Computed values

FrCsPtSb$_{2}$(1 3 0) surface in Cmcm
functional: r²SCAN+rVV10
specific surface energy: 0.28 J m⁻²